First-principles data

Crystal; Symmetry; Functional; Result; experiment
Hg4La3Pd4; Immm, orthorhombic; HSE06; volume 23.4 Å^3/atom; -
tetragonal SrSnO3; I4/mcm; HSE06; "cell parameter a 5.674 Å; c lattice constant 8.215 Å; density ρ 6.387 g/cc; average nearest-neighbor distance ⟨d_NN⟩ 2.159 Å; minimum distance from O to its nearest neighbors 2.049 Å; maximum distance from O to its first-shell neighbors 2.054 Å"; SrSnO3 (perovskite, Pnma): density = 6.434 g/cm³ (from unit-cell volume)
ZnPb4Se5; R-3m; HSE06; formation energy -0.57 eV/atom; -
S6TaZr2; C2/m, monoclinic; HSE06; mean density of states in a window of roughly ±0.2 eV centred on E_F 0.241 states/eV per atom; -